{"formula": "gas-phase electron-impact dissociative ionization SiF3(OSiH3) + e⁻ → F⁺ + SiF2(OSiH3) + 2e⁻", "xc": "PBE0-D3(BJ)//ωB97X-D3(BJ)", "remark": "not checked against measurements", "thermochemical threshold energy at 0 K [eV]": 24.20}
{"formula": "gas-phase dissociative electron attachment e⁻ + CoCp(C2H4)2 → Co(C2H4)2⁻ + Cp", "xc": "B2GP-PLYP-D3(BJ)//ωB97X-D3(BJ)", "remark": "not checked against measurements; the double hybrid and the other functionals disagree; spin-contaminated", "thermochemical threshold energy at 0 K [eV]": 4.03}
{"formula": "gas-phase reaction TaCl → Ta + Cl", "xc": "ωB97M-V//PBE0-D3(BJ)", "remark": "spin-orbit coupling is treated only roughly; a ground state's spin is unsure; the program warned about an electronic state", "bond dissociation enthalpy at 298 K [kJ/mol]": 403.1, "Gibbs energy of reaction at 298 K and 1 bar [kJ/mol]": 375, "Gibbs energy of reaction at 500 K and 1 bar [kJ/mol]": 356, "Gibbs energy of reaction at 700 K and 1 bar [kJ/mol]": 336}
{"formula": "hydroxylated α-Al2O3(0001), with 15.3 bridging OH per nm²", "case": "Hf atom (in C12H30HfN3; bonded to 3 N, and to 3 O of the surface) of the adsorbed product of the step O-H* + Hf(NEt2)4 → O-Hf(NEt2)3* + HNEt2, coverage 0.73 per nm²", "xc": "r2SCAN+rVV10", "remark": "the product may have lower forms", "shortest bond length Hf-N [Å]": 2.07, "longest bond length Hf-N [Å]": 2.14, "shortest bond length Hf-O (to the surface) [Å]": 2.05, "longest bond length Hf-O (to the surface) [Å]": 2.41, "height above the adsorbate-free surface's top heavy atom [Å]": 1.8}
{"formula": "α-cristobalite SiO2(101) surface with 4.9 single silanols/nm²", "case": "etch step (*O)3Si(OCH3) + HF(g) + H2O(g) → (*O)3SiF + CH3OH(g) + H2O(g) (HF replacing OCH3, with H2O as the proton's relay), supercell cross-section 1.63 nm²", "xc": "r2SCAN+rVV10", "remark": "not checked against measurements", "co-adsorption energy of both molecules before reaction (negative if bound) [eV]": -1.42, "reaction energy (from the separated reactants to the separated products) [eV]": -0.18, "reaction energy (from the separated reactants to the separated products, at the best site found) [eV]": -0.28, "reaction energy (from the separated reactants to the adsorbed products, before desorption) [eV]": -1.28, "desorption energy of both gaseous products [eV]": 1.10}
{"formula": "bare Mo(110)", "case": "bis(cyclopentadienyl)ruthenium adsorbed, 1.12 nm² cell, gas at 10 Pa", "xc": "transition-state theory on rev-vdW-DF2//r2SCAN+rVV10", "remark": "this method missed its lab check on desorption; crowded by its periodic images; the adsorbed molecule has a nearly broken bond", "log10 of the equilibrium fractional coverage by the intact molecule, ignoring reactions (250 °C)": 0.0}
{"formula": "amorphous InGaZnO4", "case": "H atom (neighbours In at 1.84 Å (which has 4 O), In at 2.00 Å (4 O); nearest O at 2.65 and 2.74 Å) at an O vacancy holding one H (charge +1; as H on metal; the missing O was bonded to 2 In and 1 Zn; nearest metals In at 2.0 Å, In at 2.2 Å, Zn at 2.6 Å, Ga at 3.4 Å and Ga at 3.6 Å)", "xc": "HSE06 on r2SCAN geometries", "remark": "such values missed their lab check, which had only other elements; a learned potential made the glass; includes a lasting rearrangement of the glass", "quadrupole coupling C_Q of ²H [MHz]": 0.045, "field-gradient asymmetry η": 0.64}
{"formula": "chlorine-passivated Si(100)-2×1 surface with a single Cl on every dimer atom", "case": "F atom (bonded to Si of the surface; one of 3 alike) of reacted ClF3 (split into Cl (on Si) and 3 × F (on Si)), adsorbed at an areal density of 0.85/nm²", "xc": "r2SCAN ΔSCF on r2SCAN+rVV10 geometries", "remark": "not checked against measurements; other products may be lower", "core-level F 1s binding-energy shift (relative to F bonded to Cl in gaseous ClF3, the mean over its unlike such atoms) [eV]": -1.38, "initial-state part of the F 1s shift (relative to F bonded to Cl in gaseous ClF3, the mean over its unlike such atoms) [eV]": -0.38, "final-state (screening) part of the F 1s shift (relative to F bonded to Cl in gaseous ClF3, the mean over its unlike such atoms) [eV]": -1.00}
{"formula": "amorphous In-Ga-Zn oxide (In:Ga:Zn = 2:1:1)", "case": "In atom (bonded to 5 O; to 6 O without the defect; 2.20 Å from the defect) at an O vacancy (charge 0; the missing O was bonded to 2 In, 1 Ga and 1 Zn; nearest metals Ga at 1.7 Å, In at 2.0 Å, In at 2.2 Å, Zn at 2.2 Å and Zn at 3.1 Å)", "xc": "LAK on r2SCAN geometries", "remark": "such values missed their lab check, which had only other elements; a learned potential made the glass; it may ionize in a larger cell", "quadrupole coupling C_Q of ¹¹⁵In [MHz]": -136}
{"formula": "clean copper (111) surface", "case": "reaction HfCp(NMe2)3 → C11H22HfN3* + H* (by C-H scission; HfCp(NMe2)3 = (cyclopentadienyl)tris(dimethylamido)hafnium) at a full inhibitor layer of aniline (bound by aniline → C6H6N* + ½ H2; 5.4 per nm²), less one molecule per cell,, simulation cell cross-section 1.48 nm²", "xc": "r2SCAN+rVV10", "remark": "an unconfirmed saddle", "Bader charge of the reacting Cu atom at the transition state [e]": -0.02, "Bader charge of the reacting C atom at the transition state [e]": 0.55, "Bader charge of the reacting H atom at the transition state [e]": -0.20}
{"formula": "amorphous InGaZnO_x (In/Ga/Zn molar ratio 10/1/1)", "case": "In atom (bonded to 5 O; to 4 O without the defect; 2.52 Å from the defect) at interstitial H (charge +1; as a hydroxyl; nearest metals In at 2.5 Å, In at 2.7 Å, Zn at 2.7 Å, In at 2.9 Å and In at 3.1 Å)", "xc": "r²SCAN", "remark": "not checked against measurements; a learned potential made the glass; without the cell's charged background, about 0.2 eV higher per unit of positive charge; with the core hole its sign may differ", "initial-state In 1s binding-energy shift (relative to its element's mean in the defect-free film) [eV]": 0.21, "initial-state In 1s binding-energy shift (relative to the same atom without the defect) [eV]": 0.30}
{"formula": "In-Ga-O in the amorphous phase (In:Ga at. ratio 1:1)", "case": "In atom (neighbours O at 2.10, 2.19, 2.23, 2.27, 2.31, 2.49 and 2.62 Å; nearest metal Ga at 3.13 Å; 4.01 Å from the defect) at an O vacancy (charge +1; the missing O was bonded to 2 In and 1 Ga; nearest metals Ga at 2.0 Å, In at 2.1 Å, In at 2.2 Å, Ga at 3.7 Å and In at 3.7 Å)", "xc": "HSE06 on r2SCAN geometries", "remark": "not checked against measurements; a learned potential made the glass; this method's Ga and In couplings were 30 to 70% too small in two measured radicals; the isotropic part lacks core polarization; this form is never the stable one in HSE06", "isotropic ¹¹⁵In hyperfine coupling [MHz]": 95.0, "principal ¹¹⁵In hyperfine value (smallest in size) [MHz]": 94.0, "principal ¹¹⁵In hyperfine value (middle in size) [MHz]": 94.0, "principal ¹¹⁵In hyperfine value (largest in size) [MHz]": 97.0}
{"formula": "monoclinic HfO2", "sg": "P21/c", "case": "La on Hf's site next to a vacancy of O, on the O site with 3 Hf neighbours at a mean 2.08 Å, net spin 0 μB at charge -1 and 1 μB at charge -2", "xc": "DD-r2SCAN", "mass-weighted displacement ΔQ between the charge states (-1/-2) [amu^½ Å]": 2.15, "largest displacement of an atom between the charge states (-1/-2) [Å]": 0.11}
{"formula": "amorphous Si3N4 surface with 4.3 NH2 nm⁻² and 4.3 NH nm⁻²", "case": "reaction N-H* + MoOF4 → N-MoF4(OH)*, simulation cell cross-section 1.16 nm²", "xc": "r2SCAN+rVV10", "remark": "one patch of a glass that a learned potential made; the saddle may be that of another motion; the slab has a lower form", "Bader charge of the reacting Mo atom at the transition state [e]": 3.02, "Bader charge of the reacting O atom at the transition state [e]": -1.08}
{"formula": "clean InP(110)", "case": "O atom (in ClMoO2; bonded to Mo, and to In of the surface; one of 2 alike) of the adsorbed product of the step MoO2Cl2 → MoO2Cl* + Cl*, adsorbed at an areal density of 0.68/nm²", "xc": "PBEsol ΔSCF on r2SCAN+rVV10 geometries", "remark": "not checked against measurements; the product may have lower forms; less sure, as electrons probably drifted into a level that the hole pulls down", "core-level O 1s binding-energy shift (relative to O bonded to Mo in gaseous MoO2Cl2) [eV]": -2.47}
{"formula": "bilayer-stepped 4H-SiC(0001), otherwise H-saturated", "case": "reaction N2(g) → N2* (addition to dangling bonds; one N atom bonds to each site) at an atom of a step's edge and the lower terrace's nearest (bare C and bare Si), periodic surface cell, 2.62 nm²", "xc": "RPBE//r2SCAN+rVV10", "remark": "not checked against measurements; one of the step's bonds has already formed", "adsorption energy before reaction (negative if bound) [eV]": -0.04}
{"formula": "aqueous cleavage of the Si-H bond of Si-H at a corner of a ten-atom cage cut from silicon and capped with H, as on a (111) face (a cluster model of silicon) by HF", "case": "3 extra explicit H2O, [etchant] = 1 M, direct route, no adduct", "xc": "PBE0-D3(BJ)/SMD//B3LYP-D4", "remark": "this method missed its lab check", "Gibbs energy barrier at 25 °C (largest rise from the reactants or any minimum reached first) [kJ/mol]": 119.7, "log10 of the Eyring rate per bond in s⁻¹ (25 °C, 1 mol/L of etchant)": -8.2}
{"formula": "HBr on a hydroxylated hexagonal La2O3(0001) slab with 10.0 surface OH per nm²", "case": "molecular adsorption, coverage 0.83 nm⁻²", "xc": "rev-vdW-DF2//r2SCAN+rVV10", "remark": "not checked against measurements; one of several forms of this termination; the surface is metastable, as it has a lower form; at best metastable, as a reacted form is lower in r2SCAN+rVV10", "adsorption energy (negative if bound) [eV]": -0.27}
{"formula": "amorphous SiO2 with one OH group to six Si (modelled as Si36O75H6)", "case": "reaction Si-O + H2 → Si-H + H-O of one molecule with one Si-O bond, mean over 3 typical bonds", "xc": "PBE0-D3(BJ) on r2SCAN+rVV10 geometries", "remark": "barely checked against measurements; the glass is a bond-switching model; probably about 0.2 eV too low, to judge by coupled cluster on molecules", "transition-state energy (relative to the free gas and the empty glass) [eV]": 2.58, "activation barrier (from the molecule's lowest state beside the bond) [eV]": 2.37}
{"formula": "gaseous LaI3", "case": "name: lanthanum triiodide", "xc": "ωB97M-V//ωB97X-D3(BJ)", "remark": "not checked against measurements; probably a little low, as the bonds to iodine come out too short", "vertical electron affinity [eV]": 1.61, "anion vertical detachment energy [eV]": 1.80}
{"formula": "reaction Ru(PhEt)(chd)* + O* → Ru(PhEt)* + cyclo[CH(O)CH2CH2CHCHCH]* on Ru(10-15)", "case": "PhEt: ethylbenzene, chd: 1,3-cyclohexadiene", "xc": "rev-vdW-DF2", "remark": "the barrier may be far too high, as the path may not begin at the reactant's lowest pose; the path may not begin at the reactant's pose; DFT didn't follow the whole path", "Ru-C distance in the transition state (breaking bond) [Å]": 2.19, "C-O distance in the transition state (forming bond) [Å]": 2.70, "magnitude of the transition state's imaginary frequency (rigid slab) [cm-1]": 283, "net Bader charge on the adsorbate in the transition state [e]": -1.26, "zero-point correction to the forward barrier [eV]": -0.07}
{"formula": "amorphous In-Ga-Zn oxide (In:Ga:Zn = 1:1:2)", "case": "O vacancy holding two H (charge +1; as two H on metals; the missing O was bonded to 1 Ga and 2 Zn; nearest metals Ga at 1.9 Å, Zn at 2.0 Å, Zn at 2.2 Å, Zn at 3.2 Å and Ga at 3.3 Å)", "xc": "LAK on r2SCAN geometries", "remark": "not checked against measurements; a learned potential made the glass; the structure isn't a minimum in HSE06; this form is never the stable one in HSE06", "standard deviation of the whole ESR pattern from In, Ga and H hyperfine splittings [mT]": 13.1, "standard deviation of the whole ESR pattern from In, Ga and H hyperfine splittings (without the nucleus that adds most) [mT]": 6.2, "participation ratio of the spin (as a share of a cell of about 160 atoms)": 0.076}
{"formula": "subsurface Cl interstitial in NiAl(110) (Al/Ni termination)", "case": "areal chlorine concentration 1.4 nm⁻², lowest-energy configuration with the atom 2.15–4.3 Å below the surface", "xc": "rev-vdW-DF2", "remark": "this method missed its lab check on pure metals", "absorption energy (Cl taken from gaseous HCl minus ½ H2, negative if exothermic) [eV]": 5.49, "energy relative to Cl on the surface [eV]": 6.57}
{"formula": "ordered Hf0.5Zr0.5O2", "sg": "Pc, monoclinic", "case": "C-for-O substitution, polar o-phase, (001) planes stacked Hf/Zr/Hf/Zr, q = -2, O site with 2 × d(Hf–O) of 2.12–2.24 Å and 2 × d(Zr–O) of 2.15–2.26 Å", "xc": "r²SCAN", "remark": "such values missed their lab check", "initial-state O 1s binding-energy shift from the perfect crystal (mean over 2 atoms 2.6 Å from the defect's centre, the lower in value of 2 sorts there) [eV]": -0.41, "initial-state O 1s binding-energy shift from the perfect crystal (one atom 2.6 Å from the defect's centre, the higher in value of 2 sorts there) [eV]": -0.34, "initial-state O 1s binding-energy shift from the perfect crystal (one atom 2.7 Å from the defect's centre) [eV]": -0.39, "initial-state O 1s binding-energy shift from the perfect crystal (one atom 2.8 Å from the defect's centre) [eV]": -0.34, "initial-state O 1s binding-energy shift from the perfect crystal (mean over 2 atoms 2.9 Å from the defect's centre) [eV]": -0.40, "initial-state O 1s binding-energy shift from the perfect crystal (one atom 3.3 Å from the defect's centre) [eV]": -0.34}